With r²SCAN, we obtain for TiAg2CaS4 [I-42m, no. 121] a compression modulus of 52 GPa.

With r²SCAN, we obtain for LaPdPt [Cmcm] an ε2^inter(0.5 eV) of 36, an ε2^inter(0.75 eV) of 32, an ε2^inter(1 eV) of 24, an ε2^inter(1.25 eV) of 23, an ε2^inter(1.5 eV) of 24 and an ε2^inter(2 eV) of 17.